Calculated properties

Within PBEsol+D3(BJ), a neutral Sb vacancy defect in Al₈P₄Sb₃As (R3m, No. 160) (32-atom cell) (remark: doubtful) is found to have a net spin moment of the cell of 0.323 μB and a largest spin moment on one atom of 0.028 μB.